{"formula": "HfZrSe₂Te₂", "sg": "P2/m, no. 10", "case": "two-dimensional (2D) nanosheet, 2 monolayers", "xc": "LDA", "electronic DOS in a window of about ±0.2 eV centered on the Fermi energy [states/eV per atom]": 0.150}